Calculated properties

We ran r²SCAN on Pd7Fe in P63/mmc and found that its maximum local magnetic moment is 3.63 μB, its saturation magnetisation μ_0M_s is 0.59 T, its abs(P(EF)) is 78 % and its energetic preference for ferromagnetism over the lowest-lying alternative ordering is 82 meV per magnetic atom.

We ran r²SCAN on CrAsS in P213 and found that its ρ_calc is 5.01 g/cc, its ΔE vs. competing phases is 70 meV per atom and its atomisation energy per atom is 3.71 eV/atom.

When MnNb3S6 in P6322 is calculated with r²SCAN, the magnetic moment is 0.43 μB per atom.

When AlSbO4 (aluminum antimonate) in I41md is calculated with r²SCAN, the modulus of rigidity is 131 GPa and the Young's modulus (Y) is 328 GPa.

We ran r²SCAN on GaZnGd in P63mc and found that its maximum local magnetic moment is 7.14 μB, its saturation magnetisation μ_0M_s is 0.00 T, its abs(P(EF)) is 0.0 % and its energetic preference for ferromagnetism over the lowest-lying alternative ordering is -17 meV per magnetic atom.

We ran HSE06 on Bi3SnMg5Li3 in R3m and found that its volume is 25.9 Å^3/atom.

When Te15Br2Cl2 in P1 is calculated with r2SCAN+rVV10, the ρ_calc is 5.35 g/cc, the ΔE vs. competing phases is 64 meV per atom and the atomisation energy per atom is 2.38 eV/atom.

We ran PBE+U on VCrLiO3 in C2 and found that its maximum local magnetic moment is 2.44 μB, its saturation magnetisation μ_0M_s is 0.00 T and its energetic preference for ferromagnetism over the lowest-lying alternative ordering is -153 meV per magnetic atom.